DFT (r2SCAN) predicts that an Al$_{\mathrm{i}}$ center in B20 RuSi (remark: the spin is unsure; a lower state may be missing) has a no. of unpaired electrons for defect charge +3 of 0.0, a no. of unpaired electrons for defect charge +2 of 1 and a μ_Al in the PAW sphere at defect charge state q = +2 of 0.00 μ_B.
DFT (r2SCAN) predicts that a Mg$_{\mathrm{Pb}}$ center in orthorhombic perovskite PbZrO$_3$ (Pbam) (on the 4g site with 4 O neighbours at a mean 2.50 Å) has a no. of unpaired electrons for defect charge +1 of 1, a no. of unpaired electrons for defect charge 0 of 0.0 and a no. of unpaired electrons for defect charge -2 of 0.0.
r2SCAN+rVV10 gives a C$_{\mathrm{Mo}}$ center in 2H-MoS$_2$ (P6$_3$/mmc) (remark: the spin is unsure) a no. of unpaired electrons for defect charge -1 of 1, a no. of unpaired electrons for defect charge -2 of 0.0 and a μ_C in the PAW sphere at defect charge state q = -1 of 0.01 μ_B.
r2SCAN+rVV10 predicts that a P$_{\mathrm{i}}$ center in GaSb (gallium antimonide) (remark: the spin is unsure; a lower state may be missing) has a no. of unpaired electrons for defect charge +1 of 0.0, a no. of unpaired electrons for defect charge 0 of 1, a no. of unpaired electrons for defect charge -1 of 0.0 and a μ_P in the PAW sphere at defect charge state q = 0 of 0.17 μ_B.
DFT (r2SCAN) gives a Mg$_{\mathrm{Y}}$ center in YAG (Y$_3$Al$_5$O$_{12}$) a no. of unpaired electrons for defect charge +1 of 0.0, a no. of unpaired electrons for defect charge 0 of 1 and a no. of unpaired electrons for defect charge -1 of 0.0.
DFT (r2SCAN) predicts that a Rh$_{\mathrm{Ti}}$ center in tetragonal BaTiO$_3$ (remark: the perfect host is probably unstable at 0 K; the spin is unsure) has a no. of unpaired electrons for defect charge +2 of 3, a no. of unpaired electrons for defect charge +1 of 2, a no. of unpaired electrons for defect charge 0 of 1, a no. of unpaired electrons for defect charge -1 of 0.0, a no. of unpaired electrons for defect charge -2 of 1 and a μ_Rh in the PAW sphere at defect charge state q = +2 of 1.39 μ_B.
DFT (r2SCAN) gives a Na$_{\mathrm{Al}}$ center in MgAl$_2$O$_4$ spinel (Fd-3m) a no. of unpaired electrons for defect charge -1 of 1 and a no. of unpaired electrons for defect charge -2 of 0.0.
DFT (r2SCAN) gives an Ag$_{\mathrm{i}}$ center in A-La$_2$O$_3$ (remark: the spin is unsure; a lower state may be missing) a no. of unpaired electrons for defect charge +3 of 2, a no. of unpaired electrons for defect charge +2 of 1, a no. of unpaired electrons for defect charge +1 of 0.0, a no. of unpaired electrons for defect charge -1 of 0.0, a μ_Ag in the PAW sphere at defect charge state q = +3 of 0.44 μ_B and a μ_Ag in the PAW sphere at defect charge state q = +2 of 0.27 μ_B.